Simulation summary

r2SCAN+rVV10 predicts that Ir3 O8 Ti1 (C2/m) (remark: doubtful: it includes the strain energy of another functional's geometry) has an enthalpy of formation of -1.55 eV per atom.
RPBE gives Cd1 N2 Ti1 (R-3m) (ε$_{biax}$ = +1.6% in the (0001) plane) a theoretical energy band gap of 0.91 eV.